First-principles data

- PtPd$_{5}$Zr$_{2}$ (space group Pbam): r²SCAN Zr–Pt nearest-neighbor distance 2.81 Å, smallest palladium–palladium separation d$_{min}$ 2.82 Å
- Ba$_{2}$S$_{3}$ (space group I4$_{1}$md): HSE06 calculated VBM–CBM gap 2.6 eV
- Zn$_{10}$Pd$_{2}$Mg (space group Fmmm): r²SCAN g(E$_{F}$) 0.27 per eV per atom
- SnGaAu$_{4}$Mg$_{2}$ (space group R$\bar{3}$m): r²SCAN ε″ (interband, 0.5 eV) 76, ε″ (interband, 0.75 eV) 73, ε″ (interband, 1 eV) 68, ε″ (interband, 1.25 eV) 65, ε″ (interband, 1.5 eV) 47, ε″ (interband, 2 eV) 26
- ULi$_{3}$S$_{4}$ (space group P2/c): r²SCAN U spin moment magnitude (with SOC) 1.07 μB
- CuSrAs$_{2}$O$_{7}$ (space group P2$_{1}$/c): r²SCAN+U total magnetic moment per atom 0.0 μB per atom
- GaV$_{2}$ (space group Pnma): r²SCAN formation energy per atom -0.3 eV per atom
- Ba122 (space group I4/mmm): r²SCAN reflectivity (450 nm) 40 %, reflectivity (550 nm) 44 %, reflectivity (633 nm) 46 %, reflectivity (650 nm) 47 %
- AuInS2 (space group Ibam): HSE06 calculated VBM–CBM gap 2.3 eV
- YBiB$_{2}$O$_{6}$ (space group R$\bar{3}$): r²SCAN shifted to the HSE06 gap+SOC n$_{∞}$ 1.96, electronic dielectric constant 3.85, refractive index n (λ = 589 nm) 2.02, optical anisotropy Δn in the long-wavelength limit 0.074, birefringence value (Δn) at λ = 589 nm 0.082, Abbe no. 25
- C$_{7}$H$_{8}$CdN$_{4}$O$_{5}$S (space group P2$_{1}$): HSE06 calculated VBM–CBM gap 4.9 eV
- Ca2HfTaP4 (space group P2/m): r²SCAN L* 68, CIE a* 3, yellowness (b*) 9, C*$_{ab}$ 9